{"formula": "ferroelectric o-phase (Pca21) ZrO2 (001) layer between two grounded W (110) contacts", "case": "8 cation planes thick, bcc W strained to fit the film, abrupt single-domain model, polarization counted from cubic fluorite, with 1/2 O removed and 1/2 F added for each outermost cation at its top interface, polarized away from the top interface", "xc": "RPBE on r²SCAN+rVV10 geometries", "remark": "the same calculation in HSE06 missed its lab check", "n-type SBH (polarization away from the interface) [eV]": 1.20, "φ_Bn at the interface where P points from the film into the electrode [eV]": 1.70, "E_F − E_V at the interface that the polarisation points away from [eV]": 2.75, "p-type SBH (polarization into the interface) [eV]": 2.25}
{"formula": "wurtzite-phase Al0.67Sc0.33N(0001) layer between two platinum (111) contacts held at the same potential", "case": "8 cation planes thick, ordered alloy (minority cations in zigzag chains), epitaxially strained fcc Pt, ideally abrupt interfaces, single polar domain, Ru as the top electrode's first atomic plane, P down, away from the top interface", "xc": "TASK on r²SCAN+rVV10 geometries", "remark": "the same calculation in HSE06 missed its lab check; an electrode reconstructed", "n-type SBH (polarization away from the interface) [eV]": 2.01, "φ_Bn at the interface where P points from the film into the electrode [eV]": 2.74, "E_F − E_V at the interface that the polarisation points away from [eV]": 1.99, "p-type SBH (polarization into the interface) [eV]": 1.26}
{"formula": "a shorted capacitor of polar (Pca21) Hf0.5Zr0.5O2 (001) between Mo(110) electrodes", "case": "8 cation planes thick, ordered alloy, bcc Mo strained to fit the film, single domain, polarization counted from cubic fluorite, with Sn in place of all the outermost cations at its top interface, polarized away from the top interface", "xc": "LDA on r²SCAN+rVV10 geometries", "remark": "the same calculation in HSE06 missed its lab check; an interface reacted", "n-type SBH (polarization away from the interface) [eV]": 2.09, "φ_Bn at the interface where P points from the film into the electrode [eV]": 1.21, "E_F − E_V at the interface that the polarisation points away from [eV]": 1.88, "p-type SBH (polarization into the interface) [eV]": 2.76}
{"formula": "ferroelectric o-phase (Pca21) HfO2 (001) layer between two grounded Mo (110) contacts", "case": "8 cation planes thick, bcc Mo strained to fit the film, abrupt single-domain model, polarization counted from cubic fluorite, with 1 O removed for each outermost cation at its top interface, polarized away from the top interface", "xc": "r²SCAN+rVV10", "remark": "the same calculation in HSE06 missed its lab check", "n-type SBH (polarization away from the interface) [eV]": 1.65, "φ_Bn at the interface where P points from the film into the electrode [eV]": 2.39, "E_F − E_V at the interface that the polarisation points away from [eV]": 3.35, "p-type SBH (polarization into the interface) [eV]": 2.62}
{"formula": "a shorted capacitor of polar (Pca21) Hf0.5Zr0.5O2 (111) between Ir(111) electrodes", "case": "6 cation planes thick, ordered alloy, fcc Ir strained to fit the film, abrupt single-domain model, polarization counted from cubic fluorite, with 1/2 F added for each outermost cation at its top interface, polarized away from the top interface", "xc": "TASK on r²SCAN+rVV10 geometries", "remark": "the same calculation in HSE06 missed its lab check", "n-type SBH (polarization away from the interface) [eV]": 2.80, "φ_Bn at the interface where P points from the film into the electrode [eV]": 2.76, "E_F − E_V at the interface that the polarisation points away from [eV]": 2.51, "p-type SBH (polarization into the interface) [eV]": 2.55}
{"formula": "a shorted capacitor of polar (Pca21) Hf0.5Zr0.5O2 (001) between Ta-ended TaN(111) electrodes", "case": "10 cation planes thick, ordered alloy, rock-salt TaN strained to fit the film, abrupt single-domain model, polarization counted from cubic fluorite", "xc": "LDA on r²SCAN+rVV10 geometries", "remark": "the same calculation in HSE06 missed its lab check; an electrode reconstructed", "n-type SBH (polarization away from the interface) [eV]": 0.81, "φ_Bn at the interface where P points from the film into the electrode [eV]": 1.52, "E_F − E_V at the interface that the polarisation points away from [eV]": 3.18, "p-type SBH (polarization into the interface) [eV]": 2.47}
{"formula": "short-circuited metal/ferroelectric/metal stack of wurtzite Al0.67Sc0.33N (0001) on Pt(111), topped by Au(111)", "case": "8 cation planes thick, ordered alloy with zigzag chains of the rarer cation, fcc Pt and fcc Au strained to fit the film, abrupt single-domain model, polarized away from the top interface", "xc": "PBEsol with a finer k-mesh on r²SCAN+rVV10 geometries", "remark": "the same calculation in HSE06 missed its lab check", "n-type SBH (polarization away from the interface) [eV]": 1.92, "φ_Bn at the interface where P points from the film into the electrode [eV]": 1.75, "E_F − E_V at the interface that the polarisation points away from [eV]": 0.84, "p-type SBH (polarization into the interface) [eV]": 1.00}
{"formula": "wurtzite-phase Al0.67Sc0.33N(0001) layer between two molybdenum (110) contacts held at the same potential", "case": "8 cation planes thick, ordered alloy with zigzag chains of the rarer cation, bcc Mo strained to fit the film, abrupt single-domain model, with Sc in place of all the outermost cations at its top interface, polarized toward the top interface", "xc": "PBEsol on r²SCAN+rVV10 geometries", "remark": "the same calculation in HSE06 missed its lab check", "n-type SBH (polarization away from the interface) [eV]": 0.78, "φ_Bn at the interface where P points from the film into the electrode [eV]": 1.93, "E_F − E_V at the interface that the polarisation points away from [eV]": 2.12, "p-type SBH (polarization into the interface) [eV]": 0.97}
{"formula": "ferroelectric o-phase (Pca21) Hf0.5Zr0.5O2 (111) layer between two grounded Ru (0001) contacts", "case": "6 cation planes thick, ordered alloy, hcp Ru strained to fit the film, abrupt single-domain model, polarization counted from cubic fluorite, with In in place of all the outermost cations and 1/2 O removed for each outermost cation at its top interface, polarized toward the top interface", "xc": "RPBE on r²SCAN+rVV10 geometries", "remark": "the same calculation in HSE06 missed its lab check", "n-type SBH (polarization away from the interface) [eV]": 1.69, "φ_Bn at the interface where P points from the film into the electrode [eV]": 2.66, "E_F − E_V at the interface that the polarisation points away from [eV]": 2.42, "p-type SBH (polarization into the interface) [eV]": 1.45}
{"formula": "TiN/o-Hf0.5Zr0.5O2/TiN stack in short circuit ((001)-oriented Pca2_1 film, Ti-terminated (111) electrodes)", "case": "abrupt-interface monodomain model, ordered alloy 8 cation planes thick, TiN (rock salt) epitaxially strained to the film, P vs. cubic fluorite, added F coverage of 1/2 per outermost cation at the upper interface, P toward the lower interface", "xc": "r²SCAN+rVV10", "remark": "the same calculation in HSE06 missed its lab check", "n-type SBH (polarization away from the interface) [eV]": 0.65, "φ_Bn at the interface where P points from the film into the electrode [eV]": 0.39}
{"formula": "wurtzite Al0.67Sc0.33N (0001) film on a W(110) bottom contact and under an Al(111) top contact, electrodes shorted", "case": "8 cation planes thick, ordered alloy with zigzag chains of the rarer cation, bcc W and fcc Al strained to fit the film, abrupt single-domain model, polarized away from the top interface", "xc": "TASK on r²SCAN+rVV10 geometries", "remark": "the same calculation in HSE06 missed its lab check; an electrode reconstructed", "n-type SBH (polarization away from the interface) [eV]": 1.32, "φ_Bn at the interface where P points from the film into the electrode [eV]": 1.86, "E_F − E_V at the interface that the polarisation points away from [eV]": 2.73, "p-type SBH (polarization into the interface) [eV]": 2.20}
{"formula": "ferroelectric o-phase (Pca21) ZrO2 (001) layer between two grounded Hf (0001) contacts", "case": "8 cation layers thick, hcp Hf strained to match the film, abrupt interfaces, single domain, polarization relative to cubic fluorite", "xc": "PBEsol on r²SCAN+rVV10 geometries", "remark": "the same calculation in HSE06 missed its lab check", "n-type SBH (polarization away from the interface) [eV]": 0.58, "φ_Bn at the interface where P points from the film into the electrode [eV]": 0.42, "E_F − E_V at the interface that the polarisation points away from [eV]": 3.25, "p-type SBH (polarization into the interface) [eV]": 3.40}
{"formula": "a shorted capacitor of monoclinic (P21/c) Hf0.5Zr0.5O2 (001) between Pt(110) electrodes", "case": "8 cation planes thick, ordered alloy, clamped to the polar phase's lattice, twofold axis a along the polar phase's long axis, fcc Pt strained to fit the film, abrupt single-domain model", "xc": "PBEsol on r²SCAN+rVV10 geometries", "remark": "the same calculation in HSE06 missed its lab check; the electrode is strained by up to 5.7%; an electrode reconstructed", "Schottky barrier for electrons, averaged over the two electrodes [eV]": 1.67, "p-type SBH (average of both contacts) [eV]": 2.12}
{"formula": "a shorted capacitor of wurtzite Ga0.67Sc0.33N (0001) between W(110) electrodes", "case": "8 cation planes thick, ordered alloy with zigzag chains of the rarer cation, bcc W strained to fit the film, single domain", "xc": "HSE06 band edges on the r²SCAN+rVV10 line-up", "remark": "this method missed its lab check; an interface reacted", "n-type SBH (polarization away from the interface) [eV]": 1.45, "φ_Bn at the interface where P points from the film into the electrode [eV]": 2.13, "E_F − E_V at the interface that the polarisation points away from [eV]": 2.86, "p-type SBH (polarization into the interface) [eV]": 2.18}
{"formula": "hexagonal wurtzite Al0.67Sc0.33N(0001) slab between the Ti-terminated (111) surfaces of two TiN electrodes shorted together", "case": "8 cation planes, ordered alloy, zigzag minority-cation chains, rock-salt TiN matched to film, abrupt, single domain, Mo-for-metal swap in the first electrode plane at the top interface, polarized toward the top interface", "xc": "TASK on r²SCAN+rVV10 geometries", "remark": "the same calculation in HSE06 missed its lab check; the electrode is strained by up to 5.6%", "n-type SBH (polarization away from the interface) [eV]": 0.92, "φ_Bn at the interface where P points from the film into the electrode [eV]": 2.08, "E_F − E_V at the interface that the polarisation points away from [eV]": 3.09, "p-type SBH (polarization into the interface) [eV]": 1.94}
{"formula": "shorted capacitor of monoclinic (P21/c) Hf0.5Zr0.5O2 (001) between RuAl(110) electrodes", "case": "8 cation planes thick, ordered alloy, clamped to the polar phase's lattice, twofold axis a along the polar phase's long axis, CsCl-type RuAl strained to fit the film, abrupt single-domain model", "xc": "r²SCAN+rVV10", "remark": "the same calculation in HSE06 missed its lab check", "Schottky barrier for electrons, averaged over the two electrodes [eV]": 1.28, "p-type SBH (average of both contacts) [eV]": 3.08}